First-principles data

USn2Se4 [Pbam] | r²SCAN+rVV10 | hole effective mass along [001] 0.73 mₑ
monoclinic K₃Pr₂PmSe₆ [C2/m, monoclinic] | r²SCAN+rVV10 | b-axis hole effective mass 0.55 mₑ | m*h,a 0.55 mₑ | effective hole mass along the ab-plane normal 2.6 mₑ
triclinic C₈H₂₀NiO₈ [P1̄, triclinic] | r²SCAN+rVV10 | m* of holes at 2° from the a-axis 38 mₑ
tetragonal CsBa₂Fe₂F₁₁ [I4/mmm, tetragonal] | r²SCAN+U | mh (∥ ab) 6.8 mₑ
LiTlS2 [I-42d] | r²SCAN | mh (∥ ab) 1.1 mₑ | hole effective mass along [001] 1.1 mₑ
TlCuCoCl5 [P1] | r²SCAN+U+rVV10 | hole mass along an axis tilted 14° from [110] 3.0 mₑ | hole mass along an axis tilted 18° from [101] 6.7 mₑ | hole mass along an axis tilted 16° from [11̄0] 21 mₑ
trigonal Sr₃Se₂S [P3̄m1, trigonal] | r²SCAN+rVV10 | mh (∥ ab) 0.82 mₑ | hole effective mass along [001] 1.0 mₑ
orthorhombic Sr₂MgUS₅ [Cmc2₁, orthorhombic] | r²SCAN | m*h,a 0.65 mₑ | hole effective mass along [001] 4.0 mₑ | b-axis hole effective mass 45 mₑ
NaSiBO4 [P63] | r²SCAN | mh (∥ ab) 6.2 mₑ | hole effective mass along [001] 1.3 mₑ
tetragonal CoAs₂O₄ [P4₂/m, tetragonal] | r²SCAN+U | mh (∥ ab) 18 mₑ | hole effective mass along [001] 10 mₑ
tetragonal BaSi₂P₂ [P4₂mc, tetragonal] | r²SCAN | mh (∥ ab) 0.36 mₑ | hole effective mass along [001] 0.33 mₑ
monoclinic NpZrS₄ [C2/m, monoclinic] | r²SCAN+rVV10 | mh at 7° to [001] 2.4 mₑ | b-axis hole effective mass 6.2 mₑ | hole effective mass mh* at 7° from the (100) normal 10 mₑ
CsPbIBr2 [P4/mbm] | r²SCAN+rVV10 | mh (∥ ab) 0.34 mₑ | hole effective mass along [001] 0.16 mₑ
Tl3SrZn2F9 [P-3m1] | r²SCAN | mh (∥ ab) 2.3 mₑ | hole effective mass along [001] 24 mₑ
(O2)ZrF5 [Cmmm] | r²SCAN+rVV10 | b-axis hole effective mass 0.93 mₑ | hole effective mass along [001] 6.7 mₑ | m*h,a 18 mₑ
monoclinic SrBiCuOSe₂ [P2₁/m, monoclinic] | r²SCAN | b-axis hole effective mass 0.77 mₑ | m* of holes at 3° from the a-axis 3.7 mₑ | hole mass 3° off the ab-plane normal 14 mₑ